| Formula | Space group | Case | Method | Remark | Result |
|---|---|---|---|---|---|
| RuSn | Pm-3m, no. 221 | neutral tin vacancy, periodic cell with 32 atoms | rVV10 | - | calculated highest occupied to lowest unoccupied eigenvalue gap 0.000 eV |
| WGa4 | Im-3m, no. 229 | - | DFT-HSE06 | - | calculated highest occupied to lowest unoccupied eigenvalue gap 0.000 eV |
| perovskite BaSnO3 | - | chromium atom occupying a tin lattice site, 1-in-8 replacement | DFT-HSE06 | - | calculated highest occupied to lowest unoccupied eigenvalue gap 2.243 eV; total spin moment per cell 2 Bohr magnetons; maximum local spin moment 2.050 Bohr magnetons |
| wurtsalt ZnZrN2 | - | silicon atom occupying a nitrogen lattice site (6-fold site), 1-in-18 replacement | DFT-PBEsol | - | calculated highest occupied to lowest unoccupied eigenvalue gap 0.174 eV |
| SrBi2O4 | C2/m, no. 12 | palladium atom occupying a bismuth lattice site (site 2 of 2), 1-in-8 replacement | DSH | - | calculated highest occupied to lowest unoccupied eigenvalue gap 3.061 eV; total spin moment per cell 1 Bohr magnetons; maximum local spin moment 0.556 Bohr magnetons |
| In2AlAs2Sb | I-4m2 | Se substituting for As, 1 in 10 | SG4 | - | calculated highest occupied to lowest unoccupied eigenvalue gap 0.000 eV |
| In3Al3NP5 | P3m1, no. 156 | silicon atom occupying an aluminum lattice site (site 1 of 3), 1-in-9 replacement | DFT-HSE06 | - | calculated highest occupied to lowest unoccupied eigenvalue gap 0.000 eV |
| Cu2HgSiS4 | Pmn21 | Ti substituting for Hg, 1 in 4 | DFT-HSE06 | - | calculated highest occupied to lowest unoccupied eigenvalue gap 1.197 eV; total spin moment per cell 2 Bohr magnetons; maximum local spin moment 1.576 Bohr magnetons |
| SrPbHf2O6 | Imm2, no. 44 | neutral oxygen vacancy (site 1 of 3), periodic cell with 30 atoms | ωB97X | - | calculated highest occupied to lowest unoccupied eigenvalue gap 5.554 eV |
| KCrS2 | R3m, no. 160 | lead atom occupying a chromium lattice site, 1-in-7 replacement | MGGAC | - | calculated highest occupied to lowest unoccupied eigenvalue gap 0.723 eV |
| In2GaP2As | Pm, no. 6 | neutral phosphorus vacancy (site 2 of 4), periodic cell with 24 atoms | DFT-PBEsol | - | calculated highest occupied to lowest unoccupied eigenvalue gap 0.000 eV |
| stannite Cu2HgSnTe4 | - | bismuth atom occupying a mercury lattice site, 1-in-4 replacement | DFT-HSE06 | - | calculated highest occupied to lowest unoccupied eigenvalue gap 0.000 eV |
| GeSb2S4 | R3m, no. 160 | chlorine atom occupying a sulfur lattice site (site 1 of 4), -0.8% equibiaxial strain parallel to (0001), Cl doping level 25% | DFT (LDA) | - | calculated highest occupied to lowest unoccupied eigenvalue gap 0.000 eV |
| pyrite-type PdN2 | Pa-3 | - | DFT-HSE06 | doubtful: the k-points may have missed a band edge, or a crossing of bands | calculated highest occupied to lowest unoccupied eigenvalue gap 0.171 eV |
| LT-TiPtGe | - | molybdenum atom occupying a germanium lattice site, 25% Mo doping | DFT-r2SCAN | doubtful: the moment doesn't fit the electron count, so bands are partly filled on this k-mesh | calculated highest occupied to lowest unoccupied eigenvalue gap 0.000 eV |
| InGa5AlAs7 | Cm, no. 8 | selenium atom occupying an arsenic lattice site (site 7 of 7), 1-in-21 replacement | DFT (LDA) | - | calculated highest occupied to lowest unoccupied eigenvalue gap 0.000 eV |
| In2GaPAs2 | Pm, no. 6 | tin atom occupying an arsenic lattice site (site 4 of 4), 1-in-8 replacement | optB88-vdW | doubtful: the moment doesn't fit the electron count, so bands are partly filled on this k-mesh | calculated highest occupied to lowest unoccupied eigenvalue gap 0.000 eV |
| Mo3Re2S7Te3 | Cm, no. 8 | neutral sulfur vacancy (site 4 of 7), periodic cell with 30 atoms | r2SCAN+rVV10 | - | calculated highest occupied to lowest unoccupied eigenvalue gap 0.000 eV |
| Na2TaVSe4 | P-6m2, no. 187 | - | DFT-HSE06 | - | calculated highest occupied to lowest unoccupied eigenvalue gap 0.000 eV |
| V3O7 | Pmmn | - | HSE06+D3(BJ) | - | calculated highest occupied to lowest unoccupied eigenvalue gap 1.889 eV; maximum local spin moment 1.014 Bohr magnetons |
| CdHg4Te5 | I-4, no. 82 | arsenic atom occupying a tellurium lattice site (next to 4 Hg), 1-in-15 replacement | MS-PBEl | - | calculated highest occupied to lowest unoccupied eigenvalue gap 0.000 eV |
| Y4Zr3O12 | P-1, no. 2 | vanadium atom occupying a zirconium lattice site (site 2 of 2), 1-in-6 replacement | BEEF-vdW | - | calculated highest occupied to lowest unoccupied eigenvalue gap 0.504 eV |
| scheelite-type YVO4 | I4_1/a, no. 88 | copper atom occupying a vanadium lattice site, 1-in-4 replacement | M06-2X | - | calculated highest occupied to lowest unoccupied eigenvalue gap 2.763 eV; total spin moment per cell 4 Bohr magnetons; maximum local spin moment 0.900 Bohr magnetons |
| Zn4S2SeTe | P3m1, no. 156 | neutral sulfur vacancy (site 1 of 2), periodic cell with 32 atoms | DFT-HSE06 | - | calculated highest occupied to lowest unoccupied eigenvalue gap 0.706 eV |